DFT results

When a surface Pd atom (bonded to 9 Pd, and to C of the adsorbate; 0.2 Å above the adsorbate-free surface's top heavy atom; one of 2 alike) beside reacted AlEt3 (split into C2H5Al (on Pd) and 2 × C2H5 (on Pd)) on bare Pd(111) (coverage 0.95 per nm²) is calculated with r2SCAN ΔSCF on r2SCAN+rVV10 geometries (remark: its lab check passed, but had no case like this; other products may be lower), the Pd 3d5/2 binding energy (referenced to the Fermi level, calibrated to one measured line) is 335.94 eV, the ΔE_B(Pd 3d5/2) relative to the substrate line is 0.85 eV, the initial-state term of ΔE_B(Pd 3d5/2) relative to the substrate line is 0.31 eV and the Pd 3d5/2 XPS shift due to final-state effects, measured from the substrate's own peak is 0.54 eV.